compound & system & theory & remark & result \\
\hline
Mo(110), with half a layer of O in threefold hollows (2×1) & reaction Hf(NMe2)4 → C8H23HfN4* + H* (by C-H scission, on the surface's metal atoms; Hf(NMe2)4 = tetrakis(dimethylamido)hafnium) at a full inhibitor layer of butanethiol (bound by BuSH → C4H9S* + ½ H2; 5.0 per nm²), less one molecule per cell,, 1.82 nm² cell & rev-vdW-DF2//r2SCAN+rVV10 & not checked against measurements; a product has no bond to the surface, and might desorb; the inhibitors move aside, over an unknown barrier; the reference layer relaxed to a lower form & reaction energy (from the separated reactants to the adsorbed products) 0.62 eV \\
bare W(110) slab & reaction C3H7O* + H2 → iPrOH + H* at a full inhibitor layer of isopropanol (bound by iPrOH → C3H7O* + ½ H2; 4.0 per nm²), 1.48 nm² cell & RPBE//r2SCAN+rVV10 & r2SCAN+rVV10 missed its lab check on layers' densities and losses & reaction energy (from the separated reactants to the adsorbed products) 0.26 eV; reaction energy (from the separated reactants to the separated products) -0.66 eV; desorption energy of the gaseous product -0.92 eV \\
Si0.5Ge0.5(100) with OH on each dimer's Si and H on its Ge, on alternate sides of the row & reaction Ge-H* + MoOCl4 → Ge-MoOCl3* + HCl, 1.22 nm² cell & optB88-vdW//r2SCAN+rVV10 & not checked against measurements; one random arrangement of the alloy & reaction energy (from the separated reactants to the adsorbed products) -1.07 eV; reaction energy (from the separated reactants to the separated products) -1.02 eV; desorption energy of the gaseous product 0.06 eV \\
Si(100)-(2×1), with one H on each dimer atom, carrying the product of RuO4 → RuO3* + O* (with further changes of bonds, opening one of the surface's Si-Si bonds, with one of its O inserted into a bond of the surface) & reaction RuO(μ-O)2* + H2 → RuH(OH)(μ-O)2*, 1.18 nm² cell & HSE06-D3(BJ)//r2SCAN+rVV10 & not checked against measurements; other bonds change too; the precursor's own reaction is doubtful; the reference surface relaxed to a lower form; the surface rearranged as it relaxed & reaction energy (from the separated reactants to the adsorbed products) -1.64 eV \\
amorphous HfO2 with 6.7 OH per 100 Å² of surface & reaction O-H* + HfCl4 → O-HfCl3* + HCl at a full inhibitor layer of pivalic acid (bound by tBuCOOH + OH* → C5H9O2* + H2O; 3.3 per nm²), less one molecule per cell,, 1.19 nm² cell & r2SCAN+rVV10 & not checked against measurements; one patch of a glass that a learned potential made & reaction energy (from the separated reactants to the separated products) -0.63 eV \\
rutile SnO2(110) with 4.7 nm⁻² terminal OH and 4.7 nm⁻² bridging OH & reaction O-H* + RuCp2 → O-Ru(C5H5)* + CpH (RuCp2 = bis(cyclopentadienyl)ruthenium), 1.29 nm² cell & r2SCAN+rVV10 & not checked against measurements; other bonds change too; sensitive to the slab's thickness & reaction energy (from the separated reactants to the adsorbed products) 0.50 eV; reaction energy (from the separated reactants to the separated products) 1.86 eV; desorption energy of the gaseous product 1.35 eV \\
TiN(111), with a full layer of O in the places of the next N, and H on one O in three, carrying the product of O-H* + Ru(dmbd)(CO)3 → O-Ru(CO)3(dmbd·H)* & reaction Ru(CO)3(dmbd·H)* + H2 → RuH(CO)3* + dmbd·H2, 0.93 nm² cell & RPBE//r2SCAN+rVV10 & not checked against measurements; the reference surface relaxed to a lower form & reaction energy (from the separated reactants to the separated products) -0.06 eV \\
bare Cu(111) slab & reaction HfCl4 → HfCl3* + Cl* at a full inhibitor layer of octylphosphonic acid (bound by OctPO3H2 → PC8H18O3* + ½ H2; 5.4 per nm²), less one molecule per cell,, 1.48 nm² cell & rev-vdW-DF2//r2SCAN+rVV10 & not checked against measurements; the inhibitors move aside, over an unknown barrier; the reference layer relaxed to a lower form & reaction energy (from the separated reactants to the adsorbed products) -0.64 eV \\